Computed values

Calculations on the reaction N-[C4H8O]* + HfCp2Me2 → N-Hf(C5H5)2Me* + [C4H8O]Me* (HfCp2Me2 = bis(cyclopentadienyl)dimethylhafnium) at a full inhibitor layer of butanal (bound by butanal → C4H8O*; 0.9 per nm²) on a-Si<sub>3</sub>N<sub>4</sub> with an areal density of 4.3 per nm² for NH<sub>2</sub> and 4.3 per nm² for NH (lateral cell area 1.16 nm², under 10 Pa of gas) with transition-state theory on r²SCAN+rVV10 (remark: not checked against measurements; a structure isn't fully relaxed; from a constrained structure, not a true saddle; its edge-sharing tetrahedra may be unusually reactive; one patch of a glass that a learned potential made; the final products' energy is unknown; the slab has a lower form; with estimated vibrations) yield a log10(r<sub>net</sub> / s⁻¹) per site at 150 °C, competing reactions neglected of -47.9, a log10(r<sub>net</sub> / s⁻¹) per site at 250 °C, competing reactions neglected of -39.4 and a log10(r<sub>net</sub> / s⁻¹) per site at 350 °C, competing reactions neglected of -33.5.

Calculations on the reaction O-H* + HfCp2Me2 → O-Hf(C5H5)Me2* + CpH (HfCp2Me2 = bis(cyclopentadienyl)dimethylhafnium) on amorphous HfO2 with 6.7 OH per nm² (1.19 nm² cell) with rev-vdW-DF2//r²SCAN+rVV10 (remark: not checked against measurements; one patch of a glass that a learned potential made) yield an energy of the adsorbed products relative to the separated reactants of -0.74 eV, a ΔE, separated reactants → separated products of -0.32 eV and a product desorption energy of 0.43 eV.

Calculations on polar o-ZrO<sub>2</sub> co-doped on the cation sublattice with Sc (3.12%) and Ta (3.12%) (σ = 0, single SQS configuration, Zr<sub>30</sub>ScTaO<sub>64</sub>) with HSE (remark: not checked against measurements) yield a calculated E<sub>g</sub> (counting any defect levels) of 5.30 eV.

Calculations on an In atom (neighbours O at 2.06, 2.15, 2.18, 2.20 and 2.28 Å; nearest metal In at 3.32 Å; 4.73 Å from the defect) at an O vacancy (charge +1; the missing O was bonded to 2 In and 2 Zn; nearest metals Zn at 1.8 Å, Zn at 1.9 Å, In at 2.0 Å, In at 2.4 Å and Ga at 3.7 Å) in amorphous oxide with a metal composition of In:Ga:Zn = 2:1:1 with LAK on r²SCAN geometries (remark: not checked against measurements; a learned potential made the glass; it may ionize in a larger cell; the isotropic part lacks core polarization; this form is never the stable one in HSE06) yield an isotropic ¹¹⁵In HFCC of 156 MHz, a principal ¹¹⁵In hyperfine coupling constant of least magnitude of 154 MHz, an A<sub>mid</sub>(¹¹⁵In) (hyperfine principal value of intermediate magnitude) of 154 MHz and a principal value of A(¹¹⁵In) with the largest magnitude of 161 MHz.

Calculations on AlCl3 adsorbed on α-quartz SiO2(0001) with 9.7 F per nm² (coverage 0.70 per nm², intact) with HSE06-D3//r²SCAN+rVV10 (remark: not checked against measurements; counts from the monomer, though the vapour can be largely dimers) yield an adsorption energy (negative if bound) of -0.69 eV.

Calculations on Ni diffusion via vacancies in HfN (hafnium(III) nitride) (space group Fm-3m, cubic) (substituting for Hf, as a complex with a vacant Hf site) with optB86b-vdW on r²SCAN geometries (remark: not checked against measurements) yield an E<sub>b</sub>(solute–vacancy), with E<sub>b</sub> > 0 for attraction of -0.01 eV.

With HSE06+rVV10 on r²SCAN+rVV10 geometries, we obtain for a single W atom on free-standing 1H-MoS<sub>2</sub> monolayer with a double O_S substitution at one S column (remark: not checked against measurements) an activation energy for penetration of the sheet from the site where it lands of 3.39 eV.

With r²SCAN+rVV10, we obtain for a coherent periodic TiO<sub>2</sub>/SnO<sub>2</sub> multilayer in the anatase structure with (001)-oriented layers (repeated bilayers of 1 and 1 cation planes, free of stress, I-4m2 symmetry, axes follow the ideal anatase cell, labeled so that a ≤ b) (remark: not checked against measurements) a lattice constant a of 3.848 Å, a lattice constant b of 3.848 Å, a c-axis lattice constant of 10.164 Å and a formula-unit volume of 37.63 Å3.

With scalar-relativistic r²SCAN, we obtain for an isolated pair of neutral C and Hg atoms (lowest electronic state found, spin-unrestricted) a N<sub>α</sub> − N<sub>β</sub> at R = 0.2 Å of 0.00, a N<sub>α</sub> − N<sub>β</sub> at R = 0.25 Å of 0.00, a N<sub>α</sub> − N<sub>β</sub> at R = 0.3 Å of 0.00, a N<sub>α</sub> − N<sub>β</sub> at R = 0.35 Å of 0.00, a N<sub>α</sub> − N<sub>β</sub> at R = 0.4 Å of 0.00 and a N<sub>α</sub> − N<sub>β</sub> at R = 0.45 Å of 0.00.

Calculations on gas-phase Si<sub>2</sub>H<sub>6</sub> activation by Ir(CH<sub>2</sub>CHCH<sub>2</sub>)(CO)<sub>2</sub> through oxidative addition to yield Ir(CH<sub>2</sub>CHCH<sub>2</sub>)(SiH<sub>3</sub>)<sub>2</sub>(CO)<sub>2</sub> with r²SCAN-D4//ωB97X-D3(BJ) (remark: the same calculation in ωB97M-V missed its lab check on activation energies) yield a ΔH‡(298 K) relative to separated reactants on the singlet surface of 23.3 kJ/mol.

Calculations on a neutral Fe atom interacting with a neutral Pt atom in vacuum (lowest state found, referenced to the free atoms) with scalar-relativistic MP2 (remark: not checked against measurements; lacks spin-orbit coupling, which matters here; far from CCSD(T), as second order isn't enough) yield a pair interaction energy at an interatomic distance of 1.4 Å of 17.88 eV.

Calculations on a freestanding HfO<sub>2</sub> membrane with (101) faces and 6 cation layers, derived from the tetragonal P42/nmc polymorph (indexed on a 3.6 × 3.6 × 5.2 Å cell, bare, doped with 1 Zr for Hf per 45 Å² cell, dopants in the outermost cation layer) with one-shot HSE06 on r²SCAN+rVV10 orbitals and geometries (remark: not checked against measurements; the doped film is only metastable; the k-mesh can miss a band edge) yield an ionisation energy I for the face near the dopant sites of 7.88 eV, a far-side ionization potential (IP) of 7.91 eV, a surface electron affinity on the side of the slab closer to the dopants of 2.10 eV, an electron affinity (E<sub>vac</sub> − E<sub>C</sub>), far face of 2.13 eV and a calculated E<sub>g</sub> (counting any surface states) of 5.78 eV.

With B2GP-PLYP-D3(BJ)//ωB97X-D3(BJ), we obtain for the ionizing electron–Mo(CO)4(N2) collision producing Mo(CO)4 + N2⁺ + 2e in the gas phase (remark: not checked against measurements) a thermodynamic threshold (T = 0 K) of 16.47 eV.

Calculations on a Rh monomer on Cu(100) with GGA-PBEsol (remark: the same calculation in r2SCAN+rVV10 missed its lab check on barriers) yield a hopping diffusion barrier E<sub>hop</sub> along the lowest-barrier direction of 0.974 eV and an adatom–surface atom exchange barrier, E<sub>ex</sub> of 0.783 eV.

With r²SCAN+rVV10 on rescaled r²SCAN geometries, we obtain for one C atom captured by the Ru monovacancy in RuAl (ruthenium monoaluminide) (space group Pm-3m, cubic) (C coordinated by 2 Al and 3 Ru) (remark: not checked against measurements; a site further from the vacancy may bind it more) a ZPE-uncorrected E<sub>bind</sub>(C_i–vacancy) with attraction taken as positive of 0.01 eV and a C–vacancy binding energy (relative to interstitial C, positive for attraction, with r2SCAN ZPE correction) of 0.01 eV.

Calculations on a Ga atom (bonded to 4 O; 3.70 Å from the defect) at interstitial H (charge +1; as a hydroxyl; nearest metals In at 2.4 Å, In at 2.6 Å, Ga at 2.9 Å, In at 3.0 Å and Ga at 3.1 Å) in am-InGaZnO<sub>4</sub> with r²SCAN (remark: such values missed their lab check; a learned potential made the glass) yield a ⁷¹Ga quadrupolar coupling constant C_Q of -11.8 MHz and an asymmetry parameter η of the electric field gradient tensor of 0.26.

Calculations on the reaction NbF5* + Si* → NbF4* + SiF* on Si-terminated NbSi2(10-12) with harmonic transition-state theory on optB88-vdW//rev-vdW-DF2 (remark: the same calculation in rev-vdW-DF2 missed its lab check on barriers) yield a common logarithm of the rate constant of the forward reaction in s⁻¹ per site, at 200 °C and unit coverages of 5.1, a common logarithm of the rate constant of the forward reaction in s⁻¹ per site, at 300 °C and unit coverages of 6.5, a common logarithm of the rate constant of the forward reaction in s⁻¹ per site, at 400 °C and unit coverages of 7.4 and a log10 of the reverse reaction rate per site in s⁻¹ at unit coverages and 300 °C of -2.3.

With r²SCAN, we obtain for wurtzite AlN alloyed with Mg and Hf at 12.5% and 12.5% of the cation sites, respectively (σ = 0, single SQS configuration, Al<sub>36</sub>Mg<sub>6</sub>Hf<sub>6</sub>N<sub>48</sub>) (remark: the same calculation in r2SCAN+rVV10 missed its lab check) a k<sub>t</sub>^2 of 17.3 %.

With r²SCAN on HSE06 geometries, we obtain for an interstitial H atom next to an interstitial H atom (H<sub>i</sub>–H<sub>i</sub>) in AlN (aluminium nitride) (charge -1, spin 1/2, about C3v symmetry, nucleus: Al with 4 N at 1.84 to 1.91 Å, 3.97 Å from the atom with the most spin, mean of 3 alike) (remark: this charge is never the stable one) a ²⁷Al quadrupolar coupling constant of 2.73 MHz and a local spin population from Voronoi analysis of 0.016 electrons.

Calculations on an In atom (neighbours O at 2.03, 2.03, 2.07 and 2.29 Å; nearest metal Ga at 3.23 Å; 2.6 Å from the defect) at an O vacancy (charge +1; the missing O was bonded to 2 In and 1 Ga; nearest metals Ga at 1.9 Å, In at 2.2 Å, In at 2.6 Å, In at 3.5 Å and In at 3.7 Å) in amorphous oxide with a metal composition of In:Ga:Zn = 3:1:1 with HSE06 on r²SCAN geometries (remark: not checked against measurements; a learned potential made the glass; it may ionize in a larger cell; this method's Ga and In couplings were 30 to 70% too small in two measured radicals; the isotropic part lacks core polarization; this form is never the stable one in HSE06) yield an isotropic ¹¹⁵In HFCC of 226 MHz, a principal ¹¹⁵In hyperfine coupling constant of least magnitude of 224 MHz, an A<sub>mid</sub>(¹¹⁵In) (hyperfine principal value of intermediate magnitude) of 224 MHz and a principal value of A(¹¹⁵In) with the largest magnitude of 229 MHz.

Calculations on CH<sub>3</sub>CH<sub>2</sub>CH<sub>2</sub>C(ads) → CH<sub>3</sub>CH<sub>2</sub>CHC(ads) + H(ads) on the Ru(0001) surface with harmonic transition-state theory on rev-vdW-DF2 (remark: this method missed its lab check on barriers) yield a log10 of the rate constant of the forward reaction in s⁻¹ at 200 °C of 10.7, a log10 of the rate constant of the forward reaction in s⁻¹ at 300 °C of 11.1, a log10 of the rate constant of the forward reaction in s⁻¹ at 400 °C of 11.4 and a log10 of the reverse reaction rate per site in s⁻¹ at unit coverages and 300 °C of 7.9.

With r²SCAN, we obtain for the (100) boundary between ferroelectric domains with polarizations 180° apart in tetragonal BaTiO<sub>3</sub> (equibiaxial strain of -3% transverse to the polar axis) (remark: not checked against measurements) a γ<sub>DW</sub> of 43.7 mJ/m², a Peierls barrier of the domain wall per unit area of 260.0 mJ/m² and a polarisation difference between the two domains separated by the wall of 120.5 μC/cm².

With DD-r²SCAN, we obtain for a substitutional F impurity at the O site next to a substitutional C impurity at the Al site (F<sub>O</sub>–C<sub>Al</sub>) in sapphire (aluminum(III) oxide) (charge-state-specific ground-state geometry) (remark: the supercell may bias an open shell's anisotropy; not checked against measurements) a lowest principal value of the defect elastic dipole, q = +1, Fermi energy at the valence-band maximum (expansion positive) of -9.4 eV, a middle principal elastic dipole moment at charge +1, Fermi level at VBM (sign convention: positive expands the crystal) of -8.0 eV and a maximum principal elastic dipole, charge +1, E<sub>F</sub> − E<sub>VBM</sub> = 0 (positive for expansion) of 14.7 eV.

Calculations on a near-interfacial O vacancy in the Al<sub>2</sub>O<sub>3</sub>/In<sub>0.5</sub>Ga<sub>0.5</sub>As(001) heterostructure (As-terminated substrate) (1.0 Å into the amorphous Al2O3 from interface 1, the upper As-terminated (001) face of In0.5Ga0.5As against Al2O3, at a site bonded to 3 Al) with HSE (remark: one site in one model; shallow levels aren't counted; includes a wider rearrangement of the stack) yield a stable charge state q for E<sub>F</sub> anywhere in the In<sub>0.5</sub>Ga<sub>0.5</sub>As band gap of 0.00 e.

With r²SCAN with HSE06 band edges, we obtain for Sc on Sn's site in rutile SnO2 (space group P42/mnm) (with the pure elements as reservoirs) (remark: not checked against measurements) a formation energy for E<sub>F</sub> in the middle of the band gap of -3.08 eV and a ground-state defect charge for E<sub>F</sub> − E<sub>V</sub> = E<sub>g</sub>/2 of -1 e.

With r²SCAN ΔSCF, we obtain for the metal atom (of those within 4 Å) whose 1s level changes most at interstitial H (charge +1) in amorphous Ga-Zn oxide (Ga:Zn = 1:2) (remark: not checked against measurements; a learned potential made the glass; most sites include a lasting rearrangement of the glass) a 1-sigma scatter of the Ga 2p core-electron binding energy shift (ΔCEBE) across 5 sites where the atom concerned is gallium of 0.27 eV.

With RPBE on rescaled r²SCAN geometries, we obtain for a free-standing (100) nanofilm (thickness 1.82 nm) of Ta (elemental tantalum) (space group Im-3m, cubic) (11-layer slab) (remark: this method missed its lab check on elements' work functions) a WF of 3.64 eV.

With r²SCAN+rVV10, we obtain for the reaction Si-N + H2O → Si-OH + H-N of one molecule with one Si-N bond in Hf<sub>2</sub>Si<sub>2</sub>O<sub>5</sub>N<sub>2</sub> in non-crystalline form (single site selected for low E<sub>TS</sub>, d(Si–N) = 1.69 Å, attacked Si bonded to 3 O + 1 N, leaving N to 1 Si + 3 Hf at θ = 95°, 97°, 138° from this bond) (remark: barely checked against measurements; a learned potential made the glass; other bonds change too; probably about 0.2 eV too low, to judge by coupled cluster on molecules; the search is unsure in glasses with a metal; the attacked bond doesn't fully break) a TS energy (relative to the isolated molecule and bare glass) of 0.03 eV.

Calculations on CH<sub>3</sub>N(C)CH<sub>2</sub>CHCH<sub>2</sub> on Ni(111) with RPBE//rev-vdW-DF2 (remark: the same calculation in rev-vdW-DF2 missed its lab check) yield an E<sub>f</sub> [CH<sub>4</sub>(g)/NH<sub>3</sub>(g)/H<sub>2</sub>(g) reference] of 6.66 eV.

With RPBE//rev-vdW-DF2, we obtain for Cu(CH3N(CH3)CH2CH(CH2)O)(dmap) adsorbed on Al-terminated θ-CuAl2(001) (dmap: 1-dimethylamino-2-propoxide) (remark: the same calculation in rev-vdW-DF2 missed its lab check; a bond is so stretched that an adsorbate may be little more than its pieces) a formation energy with Cu(s), CH<sub>4</sub>(g), H<sub>2</sub>O(g), NH<sub>3</sub>(g) and H<sub>2</sub>(g) as reference species of 11.18 eV.

With PBE0-D3(BJ)//ωB97X-D3(BJ), we obtain for dissociative electron attachment to gas-phase TeCl producing Te⁻ and Cl (remark: not checked against measurements) a thermodynamic threshold (T = 0 K) of 0.81 eV.

With PBE0-D3(BJ), we obtain for gaseous WCl5(NiPr2) a shortest W–Cl bond distance between the central atom and a ligand of 2.301 Å, a largest W-Cl separation between central W and a ligand Cl of 2.337 Å, a R(W-N), central atom-ligand of 1.936 Å, a central W atomic charge from intrinsic atomic orbitals of 1.41 e and a net Bader charge on the W center of 2.62 e.